First-principles data

## cubic Y2O3 in Ia-3, Zr on Y's site next to a vacancy of O, charge 0, spin 1/2, on the Y site with 6 O at a mean 2.28 Å, about C1 symmetry, nucleus: Y with 5 O at 2.22 to 2.35 Å, 3.76 Å from the atom with the most spin
DD-PBE0 on HSE06 geometries results
remark: the isotropic part lacks core polarization
isotropic part of the ⁸⁹Y hyperfine tensor: -16.3 MHz
anisotropic ⁸⁹Y hyperfine parameter b (A∥ = a + 2b): -1.71 MHz